Calculated properties

Task: estimate the HSE06 result for the vacancy–O complex (Vac_N–O_N) in beta-trisilicon tetranitride (charge +1, spin 1/2, on the N site with 3 Si at a mean 1.73 Å and the N site with 3 Si at a mean 1.74 Å, about Cs symmetry, nucleus: N with 3 Si at 1.72 to 1.74 Å, 3.52 Å from the atom with the most spin, mean of 2 alike) (remark: this charge is never the stable one).
Answer: smallest-magnitude principal value of the ¹⁴N hyperfine tensor 7.78 MHz, principal component of A(¹⁴N) with the second-largest magnitude 7.87 MHz, largest-magnitude principal component of the nitrogen-14 hyperfine interaction 13.9 MHz and core-polarization contribution to the ¹⁴N isotropic hyperfine coupling constant -1.78 MHz